Zn2CdMgTe3S [Cm] was studied in HISS (remark: doubtful: it includes the strain energy of another functional's geometry), where its mixing enthalpy with respect to P-42m MgCdZn2S4 and P-42m MgCdZn2Te4 equals 38.29 meV per atom.
Within SevenNet-l3i5 (machine-learned potential), Ag2ZnPbTe4 [I-4] is found to have a formation enthalpy of -0.19 eV atom⁻¹.